First-principles data

Formula; Symmetry; System; Functional; Average DOS within approximately ±0.2 eV of the Fermi level [states/eV per atom]
Rh2In3; P-3m1; 4 GPa; r2SCAN+rVV10; 0.591